| crystal | symmetry | system | functional | D(E) averaged from about 0.4 eV below to about 0.4 eV above E_F [states/eV per atom] |
|---|---|---|---|---|
| Y4RuIr | #15 | - | optB88-vdW | 0.846 |
| BaPdGa6 | P4/mmm | neutral Pd-on-Ga antisite (next to 3 Ga and 2 Pd), 32-atom cell | HSE06 | 0.303 |
| TiTaCr4 | #216 | neutral vacant Ti site (Va_Ti), supercell size: 24 atoms | LAK | 0.697 |
| AgAl4 | #87 | Sn-on-Al substitution (Sn_Al) (site 1 of 2), 1/32 substitution | HSE06 | 0.315 |